Simulation summary

Task: estimate the AMSET without the carriers' screening of phonons (r2SCAN's bands fitted to HSE06's, with spin-orbit coupling) result for Cu4MgNb2Te8 in C2, monoclinic (temperature: 600, bands: hse06, carriers: holes, doping: 19).
Answer: Seebeck coefficient with 10¹⁹ holes per cm³ at 600 K by AMSET 443 μV/K, peak power factor with holes at 600 K by AMSET 12.1 μW/(cm K²), peak power factor with holes at 600 K by AMSET along the best axis 15.7 μW/(cm K²), ratio of the best axis's peak power factor with holes at 600 K by AMSET to the worst axis's at that doping 2.3 and peak figure of merit with holes at 600 K for an assumed lattice 0.59